{"formula": "reaction Rh(cod)(Cp)* → Rh(cyclo[CH2CH2CHCHCH2CHCHCH])(Cp)* + H* on Rh(211) precovered with 7.9 O per nm²", "case": "1.78 nm² cell, cod: 1,5-cyclooctadiene", "xc": "optB88-vdW//rev-vdW-DF2", "remark": "the same calculation in rev-vdW-DF2 missed its lab check on clean surfaces' barriers; the barrier may be too high, as the path starts above the reactants' lowest state; the layer rearranges into a higher form than its reference, and a lower one may exist", "energy of the transition state relative to the gas-phase reactant [eV]": -0.08, "energy of the transition state less that on the clean surface, both relative to the gas [eV]": 2.47}
{"formula": "surface reaction Al(CH3)3* → Al(CH3)2* + CH3* on the (0001) facet of Ru precovered with 2.5 acac nm⁻²", "case": "1.59 nm² cell, acac: acetylacetonate", "xc": "optB88-vdW//rev-vdW-DF2", "remark": "the same calculation in rev-vdW-DF2 missed its lab check on clean surfaces' barriers; the barrier may be too low, as DFT didn't follow the whole path; any barrier to entering the layer is left out; the saddle is mainly another motion than the bond's breaking", "energy of the transition state relative to the gas-phase reactant [eV]": -1.07}
{"formula": "HCOOH* → HCO* + OH* on CO/Ir(111) (CO precoverage = 7.8 nm⁻²)", "case": "1.03 nm² cell", "xc": "r²SCAN+rVV10//rev-vdW-DF2", "remark": "the same calculation in rev-vdW-DF2 missed its lab check on clean surfaces' barriers; the layer rearranges into a higher form than its reference, and a lower one may exist; any barrier to entering the layer is left out", "energy of the transition state relative to the gas-phase reactant [eV]": -0.21}
{"formula": "dissociation of adsorbed HCOOH into adsorbed COOH and H on Mo(321) with 1.2 preadsorbed ethylbenzene molecules per nm²", "case": "1.67 nm² cell, PhEt: ethylbenzene", "xc": "RPBE//rev-vdW-DF2", "remark": "any barrier to entering the layer is left out", "energy of the transition state relative to the gas-phase reactant [eV]": -0.48}
{"formula": "decomposition of SiH2I2* to SiHI2* + H* over silicon-terminated tetragonal MoSi2(112) with preadsorbed iodine (5.6 atoms/nm²)", "case": "1.24 nm² cell", "xc": "rev-vdW-DF2", "remark": "this method missed its lab check on clean surfaces' barriers; the barrier may be far too high, as the path may not begin at the reactant's lowest pose; the surface itself rearranges; the layer rearranges into a higher form than its reference, and a lower one may exist; the search may have missed a lower arrangement of the layer", "energy of the transition state relative to the gas-phase reactant [eV]": 0.97}
{"formula": "the reaction SiH4* → SiH3* + H* on Ni/Si-terminated NiSi(111) precovered with 1.9 dmap per nm²", "case": "1.54 nm² cell, dmap: 1-dimethylamino-2-propoxide", "xc": "optB88-vdW//rev-vdW-DF2", "remark": "the same calculation in rev-vdW-DF2 missed its lab check on clean surfaces' barriers; the layer has a lower arrangement that the search missed", "energy of the transition state relative to the gas-phase reactant [eV]": 0.00}
{"formula": "the reaction SiH3Cl* → SiH2Cl* + H* on Si-terminated PtSi(011) (axes b < a < c) precovered with 3.8 CH3 per nm²", "case": "1.58 nm² cell", "xc": "rev-vdW-DF2", "remark": "this method missed its lab check on clean surfaces' barriers; any barrier to entering the layer is left out", "energy of the transition state relative to the gas-phase reactant [eV]": -0.13}